DFT results

formula; space group; case; theory; remark; result
Hf2AuC; R3m; -; r2SCAN meta-GGA; -; "density 14.36 g/cm³; mean NN distance 2.438 angstrom; unit cell dimension a 3.274 angstrom; cell parameter along the c axis 21.15 angstrom; Hf-site bond length averaged over the 3 nearest neighbours 2.279 angstrom"
Ba4PBiO; I4mm; +1.5% [100]/[001] shear strain; r2SCAN meta-GGA; without LO-TO splitting; ω_max(Γ) 281 1/cm
In3RuIr2Mg3; P-62m; -; HSE06 hybrid DFT; -; density of states N(E) averaged over approximately E_F ± 0.2 eV 0.384 states/eV per atom
Al2PSb; R3m; -; MACE-MPA-0+D3(BJ) (machine-learned potential); -; volume per atom 24.1 A^3/atom